Computed values

## bare GaN(10-10), surface Ga atom (bonded to 3 N, and to C of the adsorbate; 0.1 Å below the adsorbate-free surface's top heavy atom) beside intact adsorbed hexafluoroacetylacetone (enol), coverage 1.01 per nm²
HSE06 ΔSCF on r2SCAN+rVV10 geometries results
remark: its lab check passed, but had no case like this; at best metastable, as a reacted form is lower
XPS chemical shift of Ga 2p3/2 from the substrate component: 0.74 eV